Computed values

Formula, Space group, System, Theory, Result
VTiC2, "P-6m2, no. 187", -, DFT (r2SCAN), density of states within about 0.2 eV of the Fermi level 0.351 states/eV per atom; mean Fermi velocity 4.415 10⁵ m/s
In2Ga6Se5S3, P3m1, at 0.5 GPa, HSE06@PBE, calculated band gap 1.5 eV